- InGaNAs(11-20) (space group R3m, no. 160), 3.6 Å film: GGA-PBEsol surface energy 0.08 J/m2
- Y2O2Te(100) (space group I4/mmm, no. 139), 5.8 Å film: SevenNet-0 (machine-learned potential) surface energy 0.98 J/m2
- WMo2(001) (space group Fmmm, no. 69), 20.2 Å film: PET-MAD-S 1.6 (machine-learned potential) surface energy 2.97 J/m2
- Fe2PtNi(110) (space group Pmmm, no. 47), 4.2 Å film: optB88-vdW (remark: doubtful: it includes the strain energy of another functional's geometry) surface energy 2.27 J/m2
- δ2-MoN(10-10), 10.0 Å film: GGA-PBEsol surface energy 1.66 J/m2
- CsCl-type TiZn(110), 13.1 Å film: GGA-PBEsol surface energy 2.10 J/m2
- rocksalt BaS(110), 8.9 Å film: WC (remark: doubtful: it includes the strain energy of another functional's geometry) surface energy 0.68 J/m2
- hexagonal CdTe(10-10), 8.1 Å film: MACE-MPA-0+D3(BJ) (machine-learned potential) surface energy 0.29 J/m2